Calculated properties

| crystal | space group | theory | remark | enthalpy of mixing ΔH_mix from the Cm end members GaAlSb2 and GaInSb2 [meV atom⁻¹] |
|---|---|---|---|---|
| gallium aluminum indium antimonide (Ga3Al2InSb6) | Cm, #8 | rev-vdW-DF2 | doubtful: it includes the strain energy of another functional's geometry | 3.345 |